First-principles data

crystal & symmetry & functional & remark & ΔH$_{f}$ [eV/atom] \\
\hline
InAlPSb & P3m1 & DFT-r2SCAN & - & -0.31 \\
Pt6Zn2PbSb3 & Pm & DFT-HSE06 & - & -0.53 \\
Cd$_{4}$SSe$_{2}$Te & Amm2 & PET-OMAD-S (machine-learned potential) & - & -0.51 \\
Ca$_{2}$AgPdZn intermetallic & C2/c & r2SCAN+SOC & doubtful: it includes the strain energy of another functional's geometry & -0.49 \\
ordered GaP$_{0.5}$As$_{0.5}$ & R$\bar{3}$m & DFT (LDA) & - & -0.21 \\
Pd2GeSi & P21 & r2SCAN+rVV10 & doubtful: it includes the strain energy of another functional's geometry & -0.31 \\
ordered Ta$_{0.5}$Nb$_{1.5}$Ru$_{3}$ & Amm2 & DFT-r2SCAN & - & -0.22 \\
HgZn$_{2}$S$_{2}$Se & P3m1 & DFT-r2SCAN & - & -0.67 \\